{"formula": "L12 Fe₃Al", "sg": "Pm-3m, no. 221", "xc": "DFT (r2SCAN)", "density [g/cm3]": 6.70, "formation energy with respect to competing phases [meV/atom]": 12, "atomization energy per atom [eV atom⁻¹]": 4.58, "expt.": "Fe3Al (DO3, Fm-3m): density 6.72 g/cm³ (listed for Cr-containing Fe3Al (about 5% Cr, minor Mo, Nb, Zr, B))"}